Calculated properties

Crystal & Space group & System & Method & Remark & Result \\
\hline
cubic Ba1 In1 Sr1 & F4̄3m & - & MS-B86bl & - & average volume per atom 48.7 Å³ per atom \\
PdGaO2 & R-3m & - & PBEsol & - & DOS within ~0.2 eV of E_F 0.120 states/eV per atom; Hill-averaged shear modulus G_H 76.77 GPa; E_VRH 202.6 GPa; C11 276.2 GPa; C12 110.7 GPa; C13 103.4 GPa \\
tetragonal N3 Ta4 & I4/mmm & +0.8% axial strain in the [001] direction & PET-OMat-S (machine-learned potential) & - & frequency of the lowest Γ-point optical mode (negative values denote imaginary frequencies) 96.99 cm⁻¹ \\
Ti2ZrNi4Sb4 & I-42m & - & PBEsol & - & heat of formation -0.62 eV atom⁻¹ \\
orthorhombic Ir1 Mn1 Rh1 Ta1 & Pmmm & - & TASK & - & magnetic moment 0.90 μB/atom \\
trigonal O6 Ru2 Si1 & P3̄1m & - & HSE06 & - & magnetic moment 0.44 μB/atom \\
BaB2SiO6 & R-3 & - & PBEsol & - & average volume per atom 11.0 Å³ per atom \\
MgScCu2Ga2 & P-3m1 & - & PBEsol & without LO-TO splitting & highest Γ-point phonon frequency 303 cm⁻¹ \\
tetragonal Ir1 Pt1 Rh2 & I4̄m2 & - & PBEsol & - & C13 232.6 GPa; C33 491.3 GPa; C44 205.4 GPa; direction-averaged Drude plasma frequency 7.964 eV; ω_p (basal plane) 8.234 eV; unscreened plasma frequency along c 7.395 eV \\
trigonal Mg1 Pb2 Se3 & P3̄m1 & - & SevenNet-l3i5 (machine-learned potential) & - & heat of formation -0.75 eV atom⁻¹ \\
orthorhombic Al4 Cu3 W1 & Cmmm & - & HSE06 & - & heat of formation -0.14 eV atom⁻¹ \\
LaYBi2 & R-3m & +1% biaxial strain in the (10-10) plane & HSE12 & - & average volume per atom 34.3 Å³ per atom \\